First-principles data

| compound | symmetry | case | functional | Seebeck coefficient S at 600 K and zero doping for a scattering rate proportional to the density of states [μV K⁻¹] |
|---|---|---|---|---|
| In<sub>6</sub>Se<sub>7</sub> | P2<sub>1</sub>/m | temperature: 600, bands: hse06 | Boltzmann transport with scattering in proportion to the density of states (r2SCAN's bands fitted to HSE06's, with spin-orbit coupling) | -110 |